{"compound": "Pt₃Sn(111) on top of lead(II) oxide (001)", "method": "r2SCAN+rVV10 with HSE06 band edges", "n-type barrier height [eV]": 0.82}